Computed values

Calculations on the v_O–C_O complex in monoclinic zirconia (charge -1, spin 1/2, on the O site with 4 Zr at a mean 2.21 Å and the O site with 3 Zr at a mean 2.09 Å, about C1 symmetry, nucleus: Zr with 6 O at 2.10 to 2.30 Å and 1 C at 2.19 Å, 6.19 Å from the atom with the most spin) with r²SCAN on HSE06 geometries (remark: not checked against measurements) yield a ⁹¹Zr quadrupole coupling constant C_Q of -29.2 MHz.